First-principles data

Formula; Space group; Case; Theory; Remark; Result
CaLi2GeO4(100) surface; #121; film thickness 10.3 Å; rigid-ion Morse (force field); -; E_surf 1.2 J/m^2
TlCsF3; #225; -; DFT-PBE; -; calculated band gap 2.1 eV
Nb4Ta2AsP5; #8; As_i (q = 0), 36 atoms per supercell, pure elements as reference; DFT-PBEsol; doubtful; E_form 4.3 eV
Ca2Y2CAs2; P-6m2; N substituting for C, 1 in 4; DFT-r2SCAN; -; "unit-cell parameter a 4.179 Å; c 11.88 Å; average bond length at the dopant site (5 nearest neighbors) 2.456 Å; relative change in volume per atom -0.992 %"